Simulation summary

non-crystalline In–Ga–Zn oxide with [In]:[Ga]:[Zn] = 1:3:2, O atom (bonded to 1 In and 2 Ga; 3.24 Å from the defect) at an O vacancy (charge +2; the missing O was bonded to 2 In and 2 Zn; nearest metals In at 2.0 Å, In at 2.2 Å, Zn at 2.7 Å, Zn at 3.2 Å and Zn at 3.7 Å); LAK on r2SCAN geometries (remark: such values missed their lab check; a learned potential made the glass); ¹⁷O NMR quadrupolar coupling parameter C_Q 4.25 MHz
amorphous In-Ga oxide (In:Ga = 2:1), O atom (bonded to 2 In and 1 Ga; 3.77 Å from the defect) at interstitial H (charge +1; as a hydroxyl; nearest metals In at 2.5 Å, In at 2.6 Å, Ga at 2.6 Å, In at 2.6 Å and In at 2.7 Å); LAK on r2SCAN geometries (remark: such values missed their lab check; a learned potential made the glass); ¹⁷O NMR quadrupolar coupling parameter C_Q 6.00 MHz
amorphous In-Ga-Zn oxide (In:Ga:Zn = 3:1:2), O atom (bonded to 2 In and 2 Zn; 3.05 Å from the defect) at an O vacancy (charge +2; the missing O was bonded to 3 In and 1 Zn; nearest metals Zn at 1.9 Å, In at 2.3 Å, In at 2.4 Å, In at 2.6 Å and In at 3.4 Å); HSE06 on r2SCAN geometries (remark: such values missed their lab check; a learned potential made the glass; includes a lasting rearrangement of the glass); ¹⁷O NMR quadrupolar coupling parameter C_Q 3.89 MHz
a-InGaZnO4 (cooling rate 270 K/ps), O atom (bonded to 1 In and 2 Zn at 1.87 to 2.05 Å), quenched structure 6, no defects; LAK on r2SCAN geometries (remark: such values missed their lab check; a learned potential made the glass); ¹⁷O NMR quadrupolar coupling parameter C_Q 3.52 MHz
amorphous In-Ga-Zn oxide (In:Ga:Zn = 5:1:3), O atom (bonded to 2 In and 2 Zn; 3.48 Å from the defect) at an O vacancy holding one H (charge +1; as H on metal; the missing O was bonded to 3 In and 1 Zn; nearest metals In at 2.0 Å, In at 2.2 Å, Zn at 2.2 Å, In at 2.7 Å and In at 3.5 Å); r2SCAN meta-GGA (remark: such values missed their lab check; a learned potential made the glass; the sign means little, as η is near 1); ¹⁷O NMR quadrupolar coupling parameter C_Q 3.31 MHz; asymmetry parameter of the nuclear quadrupole interaction 0.96
amorphous In-Ga-Zn oxide (In:Ga:Zn = 2:1:1), O atom (bonded to 1 In, 1 Ga and 1 Zn at 1.78 to 2.13 Å), defect-free, quenched sample 7; r2SCAN with semicore states (remark: such values missed their lab check; a learned potential made the glass); ¹⁷O NMR quadrupolar coupling parameter C_Q 3.71 MHz
non-crystalline In–Ga–Zn oxide with [In]:[Ga]:[Zn] = 5:1:6, O atom (bonded to 2 In and 1 Zn; 3.36 Å from the defect) at interstitial H (charge -1; as a hydroxyl; nearest metals Zn at 2.3 Å, Zn at 2.4 Å, Zn at 2.8 Å, Zn at 2.8 Å and In at 2.8 Å); LAK on r2SCAN geometries (remark: such values missed their lab check; a learned potential made the glass; it may ionize in a larger cell; metals trap two of the electrons, and in HSE06 such forms are almost never as stable as charge +1; includes a lasting rearrangement of the glass); ¹⁷O NMR quadrupolar coupling parameter C_Q -4.91 MHz
non-crystalline In–Ga–Zn oxide with [In]:[Ga]:[Zn] = 4:1:1, O atom (bonded to 2 In, 1 Ga and 1 Zn at 1.93 to 2.26 Å), quenched structure 3, no defects; r2SCAN with semicore states (remark: such values missed their lab check; a learned potential made the glass); ¹⁷O NMR quadrupolar coupling parameter C_Q 3.04 MHz
non-crystalline In–Ga–Zn oxide with [In]:[Ga]:[Zn] = 1:2:1, O atom (bonded to 3 Ga; to 1 In and 2 Ga without the defect; 4.00 Å from the defect) at an O vacancy holding one H (charge +1; as H on metal; the missing O was bonded to 3 In and 1 Ga; nearest metals In at 1.9 Å, In at 2.5 Å, In at 2.6 Å, Ga at 2.7 Å and Zn at 3.0 Å); HSE06 on r2SCAN geometries (remark: such values missed their lab check; a learned potential made the glass; includes a lasting rearrangement of the glass); ¹⁷O NMR quadrupolar coupling parameter C_Q 5.23 MHz
amorphous In-Zn oxide (In:Zn = 1:3), O atom (bonded to 2 In and 2 Zn; 3.35 Å from the defect) at an O vacancy holding one H (charge +1; as H on metal; the missing O was bonded to 1 In and 3 Zn; nearest metals Zn at 1.9 Å, In at 2.1 Å, Zn at 2.3 Å, Zn at 2.8 Å and Zn at 3.2 Å); LAK on r2SCAN geometries (remark: such values missed their lab check; a learned potential made the glass); ¹⁷O NMR quadrupolar coupling parameter C_Q 2.99 MHz
non-crystalline In–Ga–Zn oxide with [In]:[Ga]:[Zn] = 2:2:1, O atom (bonded to 2 In and 1 Ga; to 3 In and 1 Ga without the defect; 2.28 Å from the defect) at interstitial H (charge -1; as a hydroxyl; nearest metals Ga at 2.4 Å, In at 2.4 Å, Zn at 2.5 Å, Zn at 2.7 Å and In at 3.1 Å); r2SCAN meta-GGA (remark: such values missed their lab check; a learned potential made the glass; metals trap two of the electrons, and in HSE06 such forms are almost never as stable as charge +1; includes a lasting rearrangement of the glass); ¹⁷O NMR quadrupolar coupling parameter C_Q 3.71 MHz; asymmetry parameter of the nuclear quadrupole interaction 0.22
amorphous ternary oxide containing gallium and zinc in a mole ratio of 1 to 2, O atom (bonded to 2 Ga and 2 Zn at 1.87 to 2.38 Å), quenched structure 2, no defects; r2SCAN with semicore states (remark: such values missed their lab check; a learned potential made the glass); ¹⁷O NMR quadrupolar coupling parameter C_Q 3.75 MHz
non-crystalline In–Ga–Zn oxide with [In]:[Ga]:[Zn] = 2:1:3, O atom (bonded to 1 Ga and 2 Zn; to 1 Ga and 3 Zn without the defect; 3.01 Å from the defect) at an O vacancy (charge +2; the missing O was bonded to 2 In, 1 Ga and 1 Zn; nearest metals In at 2.4 Å, In at 2.5 Å, Zn at 2.6 Å, Ga at 2.8 Å and Zn at 2.9 Å); HSE06 on r2SCAN geometries (remark: such values missed their lab check; a learned potential made the glass); ¹⁷O NMR quadrupolar coupling parameter C_Q 4.07 MHz
a-Ga2O3, O atom (bonded to 3 Ga; 3.20 Å from the defect) at interstitial H (charge -1; as a hydroxyl; nearest metals Ga at 2.4 Å, Ga at 2.4 Å, Ga at 2.8 Å, Ga at 3.0 Å and Ga at 3.3 Å); r2SCAN meta-GGA (remark: such values missed their lab check; a learned potential made the glass; metals trap two of the electrons, and in HSE06 such forms are almost never as stable as charge +1; includes a lasting rearrangement of the glass); ¹⁷O NMR quadrupolar coupling parameter C_Q 5.49 MHz; asymmetry parameter of the nuclear quadrupole interaction 0.58
amorphous Ga-Zn oxide (Ga:Zn = 1:1), O atom (bonded to 2 Ga and 1 Zn; 2.96 Å from the defect) (the lower in coupling of 2 such) at an O vacancy holding one H (charge +1; as H on metal; the missing O was bonded to 1 Ga and 3 Zn; nearest metals Zn at 1.7 Å, Zn at 1.8 Å, Zn at 2.6 Å, Ga at 3.2 Å and Ga at 3.2 Å); r2SCAN meta-GGA (remark: such values missed their lab check; a learned potential made the glass; includes a lasting rearrangement of the glass; the sign means little, as η is near 1); ¹⁷O NMR quadrupolar coupling parameter C_Q -5.19 MHz; asymmetry parameter of the nuclear quadrupole interaction 0.99
amorphous ternary oxide containing indium and zinc in a mole ratio of 1 to 2, O atom (bonded to 1 In and 3 Zn; 4.00 Å from the defect) at interstitial H (charge -1; as a hydroxyl; nearest metals Zn at 2.3 Å, Zn at 2.6 Å, Zn at 2.6 Å, Zn at 2.6 Å and Zn at 2.7 Å); HSE06 on r2SCAN geometries (remark: such values missed their lab check; a learned potential made the glass; it may ionize in a larger cell; metals trap two of the electrons, and in HSE06 such forms are almost never as stable as charge +1); ¹⁷O NMR quadrupolar coupling parameter C_Q -1.57 MHz
amorphous ternary oxide containing indium and gallium in a mole ratio of 3 to 1, O atom (bonded to 4 In at 2.13 to 2.59 Å), quenched structure 1, no defects; r2SCAN meta-GGA (remark: such values missed their lab check; a learned potential made the glass); ¹⁷O NMR quadrupolar coupling parameter C_Q 3.94 MHz; asymmetry parameter of the nuclear quadrupole interaction 0.75
non-crystalline In–Ga–Zn oxide with [In]:[Ga]:[Zn] = 2:1:2, O atom (bonded to 1 In and 2 Zn; 3.94 Å from the defect) at an O vacancy (charge 0; the missing O was bonded to 1 In, 1 Ga and 1 Zn; nearest metals Ga at 1.5 Å, Zn at 1.6 Å, In at 2.2 Å, Zn at 3.3 Å and Zn at 3.4 Å); LAK on r2SCAN geometries (remark: such values missed their lab check; a learned potential made the glass); ¹⁷O NMR quadrupolar coupling parameter C_Q 3.55 MHz
non-crystalline In–Ga–Zn oxide with [In]:[Ga]:[Zn] = 1:4:1, O atom (bonded to 2 In and 1 Ga; 2.77 Å from the defect) at interstitial H (charge -1; as H on metal; nearest metals In at 1.9 Å, In at 2.0 Å, Zn at 2.8 Å, In at 2.9 Å and Ga at 3.2 Å); HSE06 on r2SCAN geometries (remark: such values missed their lab check; a learned potential made the glass; usually not the lowest form at this charge); ¹⁷O NMR quadrupolar coupling parameter C_Q 4.53 MHz
non-crystalline In–Ga–Zn oxide with [In]:[Ga]:[Zn] = 1:3:6, O atom (bonded to 1 In, 1 Ga and 2 Zn; 2.84 Å from the defect) at an O vacancy holding one H (charge -1; as H on metal; the missing O was bonded to 1 In, 1 Ga and 2 Zn; nearest metals Ga at 1.9 Å, Zn at 2.0 Å, Zn at 2.3 Å, In at 2.9 Å and Zn at 3.5 Å); HSE06 on r2SCAN geometries (remark: such values missed their lab check; a learned potential made the glass; it may ionize in a larger cell; metals trap two of the electrons, and in HSE06 such forms are almost never as stable as charge +1); ¹⁷O NMR quadrupolar coupling parameter C_Q -1.74 MHz
non-crystalline In–Ga–Zn oxide with [In]:[Ga]:[Zn] = 3:2:1, O atom (bonded to 1 In and 2 Ga; 3.28 Å from the defect) at an O vacancy (charge +2; the missing O was bonded to 2 In and 1 Zn; nearest metals In at 2.3 Å, In at 2.6 Å, Zn at 2.8 Å, Ga at 2.9 Å and Ga at 3.4 Å); LAK on r2SCAN geometries (remark: such values missed their lab check; a learned potential made the glass); ¹⁷O NMR quadrupolar coupling parameter C_Q 4.19 MHz
non-crystalline In–Ga–Zn oxide with [In]:[Ga]:[Zn] = 1:1:4, O atom (bonded to 1 In, 1 Ga and 2 Zn at 1.94 to 2.11 Å), quenched structure 1, no defects; r2SCAN with semicore states (remark: such values missed their lab check; a learned potential made the glass); ¹⁷O NMR quadrupolar coupling parameter C_Q 2.55 MHz
non-crystalline In–Ga–Zn oxide with [In]:[Ga]:[Zn] = 4:2:3, O atom (bonded to 1 In and 3 Ga at 1.90 to 2.36 Å), quenched structure 3, no defects; HSE06 on r2SCAN geometries (remark: such values missed their lab check; a learned potential made the glass); ¹⁷O NMR quadrupolar coupling parameter C_Q -2.46 MHz
amorphous ternary oxide containing indium and gallium in a mole ratio of 1 to 5, O atom (bonded to 3 Ga at 1.84 to 1.95 Å) (the higher in coupling of 2 such), quenched structure 2, no defects; LAK on r2SCAN geometries (remark: such values missed their lab check; a learned potential made the glass); ¹⁷O NMR quadrupolar coupling parameter C_Q 4.67 MHz
amorphous ternary oxide containing indium and gallium in a mole ratio of 1 to 1, O atom (bonded to 3 Ga; 3.35 Å from the defect) at interstitial H (charge +1; as a hydroxyl; nearest metals Ga at 2.3 Å, Ga at 2.3 Å, Ga at 2.5 Å, Ga at 2.9 Å and In at 3.2 Å); LAK on r2SCAN geometries (remark: such values missed their lab check; a learned potential made the glass); ¹⁷O NMR quadrupolar coupling parameter C_Q 5.18 MHz
non-crystalline In–Ga–Zn oxide with [In]:[Ga]:[Zn] = 10:1:1, O atom (bonded to 2 In and 2 Zn; 3.97 Å from the defect) at an O vacancy (charge +2; the missing O was bonded to 2 In and 1 Ga; nearest metals In at 2.0 Å, In at 2.2 Å, Ga at 2.3 Å, In at 3.6 Å and Zn at 3.8 Å); HSE06 on r2SCAN geometries (remark: such values missed their lab check; a learned potential made the glass; includes a lasting rearrangement of the glass); ¹⁷O NMR quadrupolar coupling parameter C_Q 2.48 MHz
a-In2O3, O atom (bonded to 4 In at 2.14 to 2.23 Å) (the lower in coupling of 2 such), quenched structure 3, no defects; LAK on r2SCAN geometries (remark: such values missed their lab check; a learned potential made the glass); ¹⁷O NMR quadrupolar coupling parameter C_Q -1.62 MHz
amorphous ternary oxide containing indium and zinc in a mole ratio of 1 to 1, O atom (bonded to 2 In and 2 Zn; 3.74 Å from the defect) at an O vacancy (charge +2; the missing O was bonded to 4 In; nearest metals In at 1.8 Å, In at 2.3 Å, In at 2.7 Å, In at 2.7 Å and In at 3.4 Å); r2SCAN meta-GGA (remark: such values missed their lab check; a learned potential made the glass; the structure isn't a minimum in HSE06; includes a lasting rearrangement of the glass; the sign means little, as η is near 1); ¹⁷O NMR quadrupolar coupling parameter C_Q 3.81 MHz; asymmetry parameter of the nuclear quadrupole interaction 0.94